First-principles data

[full matrix elements in PBEsol, on HSE06's bands] Zn2AlSbS2 (Cmc21), carriers: electrons: electron mobility calculated with full electron–phonon matrix elements = 770 cm2/V·s
[r2SCAN+rVV10] Ga2Se5 (I4/m): magnetic moment = 0.00 μB/atom